Simulation summary

LAK on r²SCAN geometries gives an In atom (bonded to 6 O; 2.62 Å from the defect) at interstitial H (charge -1; as a hydroxyl; nearest metals Zn at 2.4 Å, Zn at 2.4 Å, In at 2.6 Å, In at 2.7 Å and Ga at 3.1 Å) in amorphous phase of In-Ga-Zn-O with 5:1:6 cation stoichiometry (remark: such values missed their lab check, which had only other elements; a learned potential made the glass; it may ionize in a larger cell; metals trap two of the electrons, and in HSE06 such forms are almost never as stable as charge +1) a ¹¹⁵In quadrupolar coupling constant C_Q of -215 MHz.
LC-ωPBE-D3(BJ)/SMD//B3LYP-D4 with no outer waters gives the aqueous conversion of [Ta(C6H4O2)2(OH)2]⁻ (distorted octahedral, singlet, ligand bound by 4 phenolic O) to [Ta(C6H4O2)2(OH)2(H2O)]⁻ (pentagonal bipyramidal, singlet, ligand bound by 4 phenolic O) (balanced by liquid water; ligand, in any protonation state: catecholate) (remark: not checked against measurements) a standard Gibbs free energy change at 25 °C of 32.1 kJ mol⁻¹.